DFT results

r2SCAN+rVV10//rev-vdW-DF2 predicts that HCOOH(a) → COOH(a) + H(a) on the Mo(321) surface with a preadsorbed iodine density of 5.4 atoms/nm² (1.11 nm² cell) (remark: the same calculation in rev-vdW-DF2 missed its lab check on clean surfaces' barriers; the layer rearranges into a higher form than its reference, and a lower one may exist; no saddle, as the path falls straight to the products) has a maximum energy along the proposed reaction path, relative to the adsorbed reactant of 0.33 eV and a peak energy of the proposed pathway relative to the adsorbed products at infinite separation of 0.94 eV.

HISS predicts that interstitial H near the interface of SiO2 on relaxed Si0.5Ge0.5(001) (8.6 Å into the Si0.5Ge0.5 from interface 1, bonded to 2 Si at charge +1, bonded to 1 Si at charge -1) (remark: one site in one model; the same calculation in HSE06 missed its lab check) has an effective correlation energy U_eff at charge state 0 of -0.51 eV.

HSE06-D3(BJ)//r2SCAN+rVV10 gives the reaction (O)2Si(SiCl3)Cl* + H2O → (O)2Si(SiCl3)(OH)* + HCl (co-reactant's ligand exchange; following O-H* + Si2Cl6 → O-Si(SiCl3)Cl2* + HCl and then O-H* + O-Si(SiCl3)Cl2* → (O)2Si(SiCl3)Cl* + HCl; the grafted Si is bonded to two O of the surface; SiCl3 = trichlorosilyl) on amorphous SiO2 with 4.1 OH per nm² (1.45 nm² cell) (remark: not checked against measurements; one patch of a glass that a learned potential made) a reactant adsorption energy (negative if bound) of -0.52 eV, a reaction energy after byproduct desorption, relative to the separated reactants of 0.00 eV, a reaction energy ΔE_r before product desorption, referenced to the separated reactants of -0.44 eV and an energy required to desorb the gaseous product of 0.44 eV.

ωB97M-V/SMD//B3LYP-D4 predicts that the aqueous cleavage of the Si-N bond of Si(OH)3-N(SiH3)2 (a cluster model of silicon nitride) by H3PO4 with H3O⁺ (3 further explicit waters, etchant at 1 mol/L, its parts already together, associative path) (remark: this method missed its lab check) has an E_el(TS1, Si-O formation) − E_el(separated reactants) of -22.3 kJ mol⁻¹.